RbBiS2 (R-3m) was studied in r2SCAN+rVV10 and r2SCAN, where its peak center of the strongest Raman line equals 257 cm-1, its percentage contribution of the strongest mode to the total integrated Raman intensity equals 78, its scattering efficiency of the strongest Raman line equals 390 ×10⁻⁹ per cm per sr, its spectrally integrated Raman efficiency (all bands) equals 500 ×10⁻⁹ per cm per sr and its ⟨ε∞⟩ equals 6.88.